Computed values

* GeSe2 (amorphous), one CO molecule: r2SCAN on r2SCAN+rVV10 geometries (remark: not checked against measurements; a learned potential made the glass; in some cells counted from a lower form of the glass) solution energy E_sol at the lowest-energy site (gas-phase reference, negative = bound, median over 5 simulation cells) -0.06 eV